Formula & System & Theory & Remark & Stable charge with the Fermi level at the VBM of GaN [e] & Stable charge with the Fermi level at the CBM of GaN [e] \\
\hline
interstitial O near the interface of Al2O3 on GaN(0001) & 0.1 Å into the amorphous Al2O3 from interface 2, the N face, (000-1), of GaN against Al2O3, bonded to 3 Al at charge 0, bonded to 3 Al at charge -2 & r2SCAN & one site in one model; shallow levels aren't counted; includes a wider rearrangement of the stack; the defect moves or rebonds away from this site; its depth differs with its charge & 0.00 & -2 \\